Computed values

Na2Am(CO3)(PO4) (space group P21/m)
functional: DFT (r2SCAN)
electron effective mass me* along the a direction: 5.1 m_e

ThNiAl (space group P6̄2m)
functional: DFT (r2SCAN)
mean atoms-in-molecules (AIM) charge on Th: 1.36 e
mean atoms-in-molecules (AIM) charge on Ni: -1.77 e
mean atoms-in-molecules (AIM) charge on Al: 0.41 e

CsAsIF₃ (space group C2/m)
functional: DFT (r2SCAN)
effective mass of holes at 20° to the ab-plane normal: 0.91 m_e
hole effective mass along the b axis: 4.6 m_e
effective mass of holes at 20° to the a-axis: 24 m_e

Bi14O16(SO2)(SO4)4 (space group C2)
functional: DFT (r2SCAN)
valence-band density-of-states effective mass: 9.6 m_e
effective density of states in the valence band at 300 K: 7.5e+20 per cm³
energy offset between the first and second valence bands: 2.30 eV

ScHBr2 (space group P63/mmc)
functional: r2SCAN+rVV10
energy above the hull (EAH): 0.0 meV/atom
crystal binding energy relative to isolated atoms: 3.91 eV/atom
ρ: 4.43 g/cm³

ordered Hf₀.₁₂₅Ti₀.₈₇₅N (space group Fm3̄m)
functional: DFT (r2SCAN)
bulk modulus B0: 291 GPa

CuAl₂AsSe₂ (space group I4̄m2)
functional: DFT (r2SCAN)
energy offset between the first and second valence bands: 0.00 eV

ScHf₂Zr₃ (space group P6̄2m)
functional: DFT (r2SCAN)
interband ε2 at 3 eV: 17
interband ε2 at 5 eV: 7.4

Y₃Zr (space group P6̄m2)
functional: DFT (r2SCAN)
average QTAIM atomic volume of Y: 28.3 Å3
average QTAIM atomic volume of Zr: 37.0 Å3

C10H6N4O4S2 (space group P21/c)
functional: r2SCAN+rVV10
mean atoms-in-molecules (AIM) charge on C: 0.27 e
mean atoms-in-molecules (AIM) charge on H: 0.13 e
mean atoms-in-molecules (AIM) charge on O: -0.51 e
mean atoms-in-molecules (AIM) charge on N: -0.47 e
mean atoms-in-molecules (AIM) charge on S: 0.19 e

FeRuRhSn (space group F-43m)
functional: DFT (r2SCAN)
ΔHf: -0.25 eV/atom

Pd₇BiSb₂ (space group I4/mmm)
functional: DFT (r2SCAN)
average interband ε₂ between 800 and 2500 nm: 49